First-principles data

A C atom (bonded to H, C and S; one of 2 alike) of intact adsorbed thiophene on HfO$_2$($\bar{1}$11) (monoclinic, clean surface) (surface coverage 0.76 nm⁻²) was studied in r²SCAN ΔSCF on r²SCAN+rVV10 geometries (remark: its lab check passed, but had no case like this), where its binding energy E$_b$ of the carbon 1s level with respect to the vacuum level of the surface without adsorbates (calibrated to one measured line) equals 290.37 eV.